Simulation summary

Within HSE06, a (10-10) slab of GdCuCd (#189) (d_slab = 12.8 Å) is found to have a density of states within about 0.2 eV of the Fermi level of 0.629 states/eV per atom, a spin polarisation near the Fermi level of 31.76 % and a largest spin moment on one atom of 7.429 μB. The (001) surface of Sr3SiO (Pnma) (7.0 Å film) was studied in SevenNet-0 (machine-learned potential), where its surface energy equals 0.27 J/m². Within r2SCAN+SOC, dihafnium nitride (#58) is found to have a density of states within about 0.4 eV of the Fermi level of 0.420 states/eV per atom. The (100) surface of TlNbOF4 (C2) (4.6 Å film) was studied in r2SCAN, where its electron affinity equals 3.79 eV. Within GW (G₀W₀@r2SCAN), scandium(III) sulfide (#164) is found to have a calculated smallest direct gap of 3.908 eV. Experiment gives Sc2S3 (Fddd) a band gap of 2.8 eV. Within HSE12, a (100) slab of SrSbO2Cl (#63) (d_slab = 11.3 Å) is found to have an ionization energy of 6.85 eV. A neutral Se-site vacancy (VSe) (site 2 of 4) in Sn2PtS2Se4 (#156) (36-atom cell, μi = μi(pure element)) was studied in rev-vdW-DF2 (remark: doubtful: it includes the strain energy of another functional's geometry), where its formation energy equals 1.01 eV. Neutral O in an interstitial position (O(i)) in HfTa5Mo6 (#71) (24-atom cell, μi = μi(pure element)) was studied in PBEsol, where its formation energy equals -2.84 eV. A neutral Se-site vacancy (VSe) in KAg2SbSe4 (#121) (32-atom cell, μi = μi(pure element)) was studied in PET-OMAD-S (machine-learned potential), where its formation energy equals 0.44 eV. The (110) surface of Ag3Cu2 (P4mm) (8.1 Å film) was studied in PBEsol, where its surface energy equals 1.28 J/m². Within PBEsol, ScV3Ru4 (P4/mmm) is found to have a volume of 13.7 Å³ per atom. Within WC, Al4P2BiAs (#82) is found to have an electron effective mass of 0.25 electron masses. CaTl2O4 (#63) was studied in GW (G₀W₀@r2SCAN), where its calculated widest gap near the Fermi level equals 0.757 eV and its calculated gap between filled and empty levels equals 0.757 eV. A neutral Ca-site vacancy (VCa) in CaCuSn (#157) (calculated in a cell of 27 atoms) was studied in r2SCAN, where its mean outward shift of the defect site's first shell of neighbours equals -0.034 Å and its largest shift of a host atom equals 0.131 Å. Pt7Cu2 (#162) was studied in LDA, where its density of states within about 0.4 eV of the Fermi level equals 1.153 states/eV per atom. A neutral O interstitial in WCu4 (Pm) (30-atom cell, Cu-rich) was studied in PBEsol, where its formation energy equals -2.15 eV.